Ag<sub>8</sub>Ca<sub>3</sub> in Im-3m, Cu in dilute solid solution by DFT (r2SCAN) (remark: it replaces Ag) => heat of solution at saturation 0.22 eV, change of volume -5.8 Å³ per solute atom
theta-Al<sub>2</sub>Cu in I4/mcm, Y in dilute solid solution by DFT (r2SCAN) (remark: it replaces Al) => heat of solution at saturation 1.70 eV, change of volume 15.3 Å³ per solute atom